| Crystal | Symmetry | System | Functional | Calculated band-gap energy [eV] | expt. |
|---|---|---|---|---|---|
| AlN (aluminium nitride) | P4_2/mnm | (110)-oriented surface, 9.4 Å thick film | HSE12s | 3.53 | bulk AlN (phase not stated): band gap 6.2 eV (extrapolated to 0 K, Varshni fit) |
| Ru2CoAl3 | P4/nmm | (100) surface, 8.3 Å film | HISS | 0.00 | - |
| HfTaTeSSe2 | C2/m | - | vdW-DF3-opt2 | 0.00 | - |
| BaGa2O4 (barium gallate) | Fd-3m | - | HSE06 | 3.07 | - |
| rubidium zirconium bromide Rb2ZrBr6 | Fm-3m | (111)-oriented surface, 12.3 Å thick film | evGW0@r2SCAN | 6.24 | - |
| Pb2CdSTe2 | P-3m1 | (10-10) surface, 11.3 Å film | vdW-DF-cx | 0.28 | - |
| hafnium palladium copper silicide HfPdCuSi2 | I-4m2 | - | v2-sregTM | 0.00 | - |
| lanthanum palladium phosphide La2Pd6P | - | film with its surfaces parallel to the (0001) planes, around 11 Å in thickness, indices relative to the ordered structure's axes | HSE06 | 0.00 | - |